Task: estimate the HSE06 result for Mn6ZnSn (space group Pm) (at 2 GPa) (remark: doubtful: the cells may be in different spin or electronic states, so their differences needn't come from the stated change).
Answer: N(E) within ~0.2 eV of E_F 0.353 states/eV per atom, spin polarization ratio near the Fermi energy 8.59 % and largest single-site spin moment (m_max) 3.861 μ_B

Task: estimate the DSH result for Na2TlPSe4 (space group I-42m).
Answer: theoretical E_gap 3.3 eV

Q: What does PBEsol give for F6 Sr2 Zn1 (space group I4/mmm) (remark: doubtful: two programs disagree under PBEsol)?
A: The theoretical direct band gap is 5.704 eV.

Q: What does r2SCAN give for Co1 Mo1 Si1 (space group F-43m)?
A: The mean atomic volume is 14 Å3/atom.

Task: estimate the mBEEF result for Ca3 Pt4 Sc1 (space group P4/mmm) (remark: doubtful).
Answer: N(E) within ~0.2 eV of E_F 0.467 states/eV per atom

Task: estimate the rVV10 result for C2 N2 Te3 (space group Pnma) (1 GPa).
Answer: mean atomic volume 24 Å3/atom

Task: estimate the r2SCAN result for Ba5Sn (space group P4/mmm).
Answer: enthalpy of formation -0.2 eV/atom

Q: What does rVV10 give for C7H7Cl2CuN7 (space group P-1) (at 3 GPa)?
A: The lowest optical phonon frequency at Γ (imaginary shown as negative) is 43.32 cm⁻¹.

Task: estimate the r2SCAN result for YV2O6 (space group C2/m).
Answer: mean atomic volume 14 Å3/atom

Q: What does PET-OMAD-S (machine-learned potential) give for Cu1 Pt1 Sn6 (space group R-3) (remark: without LO-TO splitting)?
A: The maximum zone-center phonon frequency (no LO-TO splitting) is 201 cm⁻¹.

Task: estimate the LDA result for Hf1 S4 Se2 Ti2 (space group Cm) (2 GPa).
Answer: mean atomic volume 19 Å3/atom

Task: estimate the GLLB-SC result for Al1 Mg1 Sc1 Te4 (space group I-4) (uniaxial [110] strain of +1%, laterally clamped) (remark: doubtful).
Answer: directional harmonic mean hole mass ⟨1/m_h*⟩⁻¹ 1.033 m0